Calculated properties

Calculations on Ti3VS6Se2 (P3m1) (keeping the W3VS6Se2 lattice) with DFT-r2SCAN yield a net moment of 0.08 μB per atom.

Calculations on FeBiO3 (Pm-3m) with LAK (remark: not the ground state) yield a net moment of 0.00 μB per atom. Experimentally, FeBiO3 (perovskite) has a saturation moment per atom of 0.01 μB (in a saturating field, 5 K, weak ferromagnetism of canted antiferromagnet, epitaxial film, SQUID magnetometry).

Calculations on BaEu2Cu6Al3 (C2/m) (+2.4% biaxial strain parallel to (010)) with TM yield a net moment of 1.18 μB per atom.

With r²SCAN+SOC, we obtain for SrCaFe2O4 (I4/mmm) a net moment of 0.91 μB per atom.

Calculations on UPdSb2 (P4/nmm) (+3% biaxial strain in the (001) plane) with DFT-PBEsol yield a net moment of 0.00 μB per atom.

Calculations on Fe (Fm-3m) (+1.5% uniaxial strain along [111], other dimensions held) with DFT-PBEsol (remark: doubtful) yield a net moment of 0.46 μB per atom. As measured, unstrained Fe (bcc, Im-3m) has a saturation moment per atom of 2.2 μB (0 K).

Calculations on CrTi2HfN4 (R3m) (at 8 GPa) with vdW-DF yield a net moment of 0.26 μB per atom.

With rVV10, we obtain for Cr2OTeBr2 (Pmmn) (at 1 GPa) a net moment of 1.03 μB per atom.

With mBJ, we obtain for BaSrCrNbO6 (F-43m) (spins ferromagnetic) a net moment of 0.30 μB per atom.

Calculations on MnAu2Al (Pmmm) (keeping the MnAu2Ga lattice) with DFT-r2SCAN yield a net moment of 0.00 μB per atom. Measurements on unstrained MnAu2Al (L2_1, Fm-3m) find a saturation moment per atom of 1.05 μB.

With DFT-HSE06, we obtain for MnPt4CoNi3 (Imm2) (+2% biaxial strain parallel to (001)) a net moment of 1.15 μB per atom.

Calculations on GdAgOS (P4/nmm) (keeping the GdAgOSe lattice) with DFT-HSE06 yield a net moment of 1.75 μB per atom.

With DFT-PBEsol, we obtain for TiFeO3 (R-3c) (remark: not the ground state) a net moment of 0.80 μB per atom.

With DFT-r2SCAN, we obtain for Rh3Ga (Fm-3m) a net moment of 0.54 μB per atom.

With v2-sregTM, we obtain for Fe2PtAu3Ir2 (Pmmm) a net moment of 1.07 μB per atom.

Calculations on Fe3InSn2 (P6/mmm) (at a pressure of 12 GPa) with DFT-r2SCAN yield a net moment of 0.00 μB per atom.

Calculations on Pu (I4/mmm) with PBEsol+SOC yield a net moment of 0.00 μB per atom.

Calculations on FeTe (P6_3/mmc) with DFT (LDA) yield a net moment of 1.15 μB per atom.

Calculations on IrNi5 (C2/m) with MS-PBEl yield a net moment of 0.72 μB per atom.

Calculations on Mn2AlB2 MAB phase (-1.2% biaxial strain parallel to (100)) with HISS yield a net moment of 0.29 μB per atom.

Calculations on FeCoPtPd (Pmmm) (on the lattice of FeCoPtNi) with DFT (LDA) yield a net moment of 1.26 μB per atom.

Calculations on C12H11Cl3CoN6 (P-1) (at a pressure of 0.5 GPa) with RS-DDH yield a net moment of 0.09 μB per atom.

With DFT-r2SCAN, we obtain for NiAu (Pm-3m) (keeping the PdAu lattice) (remark: doubtful) a net moment of 0.36 μB per atom.

Calculations on UPt5Al2 (I4/mmm) with PBEsol+SOC yield a net moment of 0.22 μB per atom.

With optPBE-vdW, we obtain for MnPt (Amm2) (remark: not the ground state) a net moment of 2.04 μB per atom.

Calculations on Cu2MnSiS3Se (Cm) with PBEsol+SOC yield a net moment of 0.62 μB per atom.

With DFT (LDA), we obtain for FeGa2Al6 (P-62m) (120° spin spiral) a net moment of 0.00 μB per atom.

Calculations on Y2Co2O5 (P42/m) with DFT-r2SCAN yield a net moment of 0.22 μB per atom.

With DFT-PBEsol, we obtain for MnTiCl6 (R-3) ([11-20]–[0001] shear strain: +3.38%) a net moment of 0.62 μB per atom.

Calculations on BaLaFeTiO6 (I-4) with DFT-HSE06 (remark: not the ground state) yield a net moment of 0.50 μB per atom.

With DFT-PBEsol, we obtain for cubic perovskite SmNiO3 a net moment of 0.94 μB per atom.

With DFT-r2SCAN, we obtain for Cs2LiCrBr6 (P-3m1) (FM configuration) a net moment of 0.30 μB per atom.